Computed values

## monoclinic GaInB3As5 [Cm, #8]
PBE0 results
calculated band gap: 1.41 eV

## monoclinic NbTaGe2Si2 [C2/m, #12]
DFT-PBEsol results
energy of formation: -0.41 eV/atom

## orthorhombic Ta3Ti3Si4 [Amm2, #38]
PET-OMAD-S (machine-learned potential) results
shear modulus (Hill average): 112.6 GPa
Young's modulus (Hill average): 277.8 GPa
Poisson's ratio (Hill average): 0.233
longitudinal speed of sound in a polycrystal: 6.063 km/s
transverse speed of sound in a polycrystal: 3.577 km/s
elastic Debye temperature: 477.7 K

## trigonal MoZrGeS6 [P3m1, #156]
TPSS results
calculated band gap: 0.00 eV

## tetragonal SnCu2 [P4/nmm, #129]
r²SCAN+SOC results
density of states within about 0.2 eV of the Fermi level: 0.310 states/eV per atom

## La2AgAuIn2Ga4 [C2], +0.8% biaxial strain in the (001) plane
PET-OMat-S (machine-learned potential) results
remark: without LO-TO splitting
top optical phonon: 214 cm-1

## CdHg4Se3Te2 [Imm2]
DFT-r2SCAN results
volume: 31.8 Å³/atom

## AlZn3 [R-3m]
DFT-PBEsol results
bulk modulus: 85 GPa

## monoclinic GaIn3N2Sb2 [Cm, #8]
DFT (LDA) results
volume: 21.6 Å³/atom

## tetragonal Hf2Si2SeS [P4mm, #99]
DFT-r2SCAN results
volume: 17.4 Å³/atom

## trigonal Sn2AuCu2 [P3m1, #156]
DFT-PBEsol results
lowest optical phonon at the zone centre (negative if imaginary): 41.98 cm⁻¹

## monoclinic Hg3Mg3Se2S4 [Cm, #8]
DFT-PBEsol results
remark: doubtful
static permittivity: 12.0

## Ti2InC [P63/mmc], +1.2% biaxial strain in the (10-10) plane
rMS-RPBEl results
calculated band gap: 0.00 eV
measured: unstrained Ti2InC (P63/mmc): band gap 0 eV (a metal, no gap)

## perovskite TiCdO3 [Pnma, #62]
DFT-r2SCAN results
highest zone-centre vibration of the computed cell: 780.5 cm⁻¹

## triclinic PtNa2I4Br2 [P-1, #2]
HSE06+D3(BJ) results
energy of formation: -1.08 eV/atom

## hexagonal ordered W0.5Mo0.5S2 [P-6m2, #187], -3% uniaxial strain along [11-20]
BEEF-vdW results
remark: without LO-TO splitting
top optical phonon: 460 cm-1